Simulation summary

Within DD-PBE0 on HSE06 geometries, nitrogen replacing oxygen adjacent to titanium replacing magnesium in MgO in Fm-3m (charge -1, spin 1, about C2 symmetry, nucleus: Ti with 1 N at 2.08 Å and 5 O at 2.19 to 2.20 Å, part of the defect and with the most spin) is found to have a spin-up minus spin-down electron count in the atom's Voronoi cell of 1.672 electrons.
Within DD-PBE0 on HSE06 geometries, sulfur replacing oxygen adjacent to a missing oxygen atom in monoclinic HfO2 in P2_1/c (charge -1, spin 1/2, on the O site with 3 Hf at a mean 2.08 Å and the O site with 3 Hf at a mean 2.08 Å, about C1 symmetry, nucleus: Hf with 6 O at 2.04 to 2.31 Å and 1 S at 2.40 Å, 4.46 Å from the atom with the most spin) (remark: this charge is never the stable one) is found to have a spin-up minus spin-down electron count in the atom's Voronoi cell of 0.016 electrons.
Aluminum replacing silicon adjacent to hafnium replacing silicon in beta-Si3N4 (charge 0, spin 1/2, about Cs symmetry, nucleus: Si with 4 N at 1.71 to 1.72 Å, 1.72 Å from the atom with the most spin) was studied in r2SCAN on HSE06 geometries, where its spin-up minus spin-down electron count in the atom's Voronoi cell equals 0.003 electrons.
Within PBEsol on HSE06 geometries, boron replacing carbon adjacent to scandium replacing silicon in 4H-SiC in P6_3mc (4H polytype, charge -1, spin 1/2, on the hexagonal site of C and the quasi-cubic site of Si, about Cs symmetry, nucleus: Sc with 3 C at 2.11 to 2.15 Å and 1 B at 2.15 Å, part of the defect, 2.15 Å from the atom with the most spin) is found to have a spin-up minus spin-down electron count in the atom's Voronoi cell of 0.198 electrons.
Within HSE, tantalum replacing tin adjacent to a missing tin atom in cassiterite (SnO2) (charge -2, spin 1/2, about C1 symmetry, nucleus: Sn with 6 O at 2.05 to 2.08 Å, 3.98 Å from the atom with the most spin) is found to have a spin-up minus spin-down electron count in the atom's Voronoi cell of 0.000 electrons.
Within r2SCAN on HSE06 geometries, Fe on La's site in hexagonal La2O3 in P-3m1 (charge +3, spin 2, about C1 symmetry, nucleus: La with 7 O at 2.31 to 2.71 Å, 6.01 Å from the atom with the most spin) (remark: this charge is never the stable one; a lower, rearranged state exists) is found to have a spin-up minus spin-down electron count in the atom's Voronoi cell of 0.015 electrons.
Interstitial chlorine in diamond cubic Si in Fd-3m (charge 0, spin 1/2, about C2 symmetry, nucleus: Si with 1 Cl at 2.17 Å and 3 Si at 2.31 to 2.37 Å, with the most spin, mean of 2 alike) was studied in DD-PBE0 on HSE06 geometries (remark: the cell is far too small for this state; sensitive to the k-mesh), where its spin-up minus spin-down electron count in the atom's Voronoi cell equals 0.064 electrons.
A gallium antisite on the phosphorus site in 3C-GaP (charge +1, spin 3/2, about Td symmetry, nucleus: P with 4 Ga at 2.34 to 2.37 Å, 3.88 Å from the atom with the most spin, mean of 12 alike) was studied in HSE (remark: the ground state is unsure), where its spin-up minus spin-down electron count in the atom's Voronoi cell equals 0.058 electrons, its s contribution to the site's PAW-sphere spin magnetisation equals 0.003 electrons, its integrated p spin density inside the atomic PAW sphere equals 0.032 electrons and its d contribution to the site's PAW-sphere spin magnetisation equals 0.002 electrons.